Simulation summary

Calculations on AlHMe2 adsorbed on β-Si3N4(0001) with 6.0 NH2 and 6.0 NH per nm² (coverage 0.67 per nm², intact) with ωB97M-V//r²SCAN+rVV10 (remark: not checked against measurements; counts from the monomer, though the vapour can be largely dimers) yield an adsorption energy (negative if bound) of -1.60 eV.
With ωB97M-V//r²SCAN+rVV10, we obtain for aniline adsorbed on bare AlN(10-10) (coverage 1.08 per nm², intact) (remark: not checked against measurements) an adsorption energy (negative if bound) of -2.44 eV.
With HSE06-D3//r²SCAN+rVV10, we obtain for amorphous HfO2 with 6.7 F per nm², with adsorbed HfCl4 (coverage 0.84 per nm², intact) (remark: not checked against measurements; one small patch, and a learned potential made the glass; the surface is metastable, as it has a lower form; a bond of the surface opens) an adsorption energy (negative if bound) of -2.06 eV.
With HSE06-D3//r²SCAN+rVV10, we obtain for InMe3 adsorbed on hydroxylated wurtzite ZnO(10-10), with 3.0 terminal OH, 3.0 bridging OH and 3.0 H2O per nm² (coverage 0.75 per nm², intact) (remark: not checked against measurements; a bond of the surface opens) an adsorption energy (negative if bound) of -1.04 eV.
With r²SCAN+rVV10, we obtain for adsorbed AsH3 on clean Pnma NiSi(010), with b the shortest cell edge (coverage 0.89 per nm², intact) (remark: not checked against measurements; the thin slab distorts; the surface is metastable, as it has a lower form; at best metastable, as a reacted form is lower in r2SCAN+rVV10) an adsorption energy (negative if bound) of -0.99 eV.
With rev-vdW-DF2//r²SCAN+rVV10, we obtain for AlMe3 adsorbed on Si(111), with one CH3 on each top Si atom (coverage 0.87 per nm², intact) (remark: not checked against measurements; counts from the monomer, though the vapour can be largely dimers) an adsorption energy (negative if bound) of -0.40 eV.
With RPBE//rev-vdW-DF2, we obtain for C2H6 adsorbed on Al/Rh-terminated RhAl(110) (remark: the same calculation in rev-vdW-DF2 missed its lab check) an adsorption energy (negative if bound) of 0.17 eV and a formation energy (against CH4(g) and H2(g)) of 0.99 eV.
Calculations on adsorbed SiH4 on Si-terminated Mo3Si(110) with optB88-vdW//rev-vdW-DF2 (remark: the same calculation in rev-vdW-DF2 missed its lab check) yield an adsorption energy (negative if bound) of -1.25 eV.
With r²SCAN+rVV10, we obtain for ZnMe2 adsorbed on bare TiN(100) (coverage 0.86 per nm², intact) (remark: this method missed its lab check) an adsorption energy (negative if bound) of -1.08 eV.
Calculations on C2H5-precovered Mo(110) (3.6 C2H5 per nm²) with adsorbed MoOCl4 (1.12 nm² cell) with RPBE//rev-vdW-DF2 (remark: the same calculation in rev-vdW-DF2 missed its lab check on clean surfaces; the layer rearranges into a higher form than its reference, and a lower one may exist; an adsorbed state may be short-lived; it may split as it lands) yield an adsorption energy (negative if bound) of -2.85 eV and a change in adsorption energy from the clean surface (positive if weaker) of 1.03 eV.
Calculations on cyclo[CH(CH2CH3)CH2CH2CH2CH2] on Ru/Si-terminated RuSi(110) in the CsCl structure type with r²SCAN+rVV10//rev-vdW-DF2 (remark: the same calculation in rev-vdW-DF2 missed its lab check) yield an adsorption energy (negative if bound) of -0.88 eV and a formation energy (against CH4(g) and H2(g)) of 4.38 eV.
With RPBE-D3//r²SCAN+rVV10, we obtain for Zr(NEtMe)4 adsorbed on dried amorphous SiO2, with strained, exposed Si and 1.4 free OH per nm² (coverage 0.69 per nm², intact) (remark: the same calculation in r2SCAN+rVV10 missed its lab check; one small patch, and a learned potential made the glass; the surface is metastable, as it has a lower form; at best metastable, as a reacted form is lower in r2SCAN+rVV10) an adsorption energy (negative if bound) of -2.52 eV.
With rev-vdW-DF2, we obtain for atomic F adsorbed on bare tetragonal W2N(001), of the β-Mo2N type (coverage 0.68 per nm²) (remark: the same calculation in r2SCAN+rVV10 missed its lab check; the clean slab may have lower forms; the surface is metastable, as it has a lower form; a bond of the surface opens) an adsorption energy (negative if bound) of -5.50 eV and an adsorption energy (against half a free F2 molecule) of -4.32 eV.
With rev-vdW-DF2, we obtain for adsorbed NH3 on bare Au(111) (coverage 0.86 per nm², intact) (remark: the same calculation in r2SCAN+rVV10 missed its lab check; the real surface's reconstruction is left out) an adsorption energy (negative if bound) of -0.60 eV.
With HSE06-D3//r²SCAN+rVV10, we obtain for Ta(NtBu)(NEt2)3 adsorbed on bare monoclinic ZrO2(-111) (coverage 0.56 per nm², intact) (remark: not checked against measurements; at best metastable, as a reacted form is lower in r2SCAN+rVV10) an adsorption energy (negative if bound) of -3.29 eV.
Calculations on GaCl3 on a (2×2)-O overlayer at hcp hollows on Ru(0001), θ_O = 1/4 ML (coverage 0.99 per nm², intact) with rev-vdW-DF2 (remark: not checked against measurements; counts from the monomer, though the vapour can be largely dimers; at best metastable, as a reacted form is lower in r2SCAN+rVV10) yield an adsorption energy (negative if bound) of -1.74 eV.